NbO2Br (niobium dioxide bromide) in Ama2, #40 by r2SCAN+rVV10 -> mass density 4.91 g/cm^3, signed distance to the hull of all other phases (positive above) -11 meV atom⁻¹, E_coh per atom 5.86 eV/atom
Ni5Sb in R32, #155 by r²SCAN -> mass density 9.67 g/cm^3, E_coh per atom 4.32 eV/atom, DOS at EF 0.858 per eV per atom
KAuSe in Cmcm, #63 by r2SCAN+rVV10 -> mass density 6.11 g/cm^3, signed distance to the hull of all other phases (positive above) -23 meV atom⁻¹, E_coh per atom 3.28 eV/atom
Cs2Mn3S4 in Ibam, #72 by GGA-PBE -> mass density 3.98 g/cm^3, signed distance to the hull of all other phases (positive above) -95 meV atom⁻¹, E_coh per atom 3.77 eV/atom [lab value: density = 3.83 g/cm³ (orthorhombic, single crystal, pycnometry)]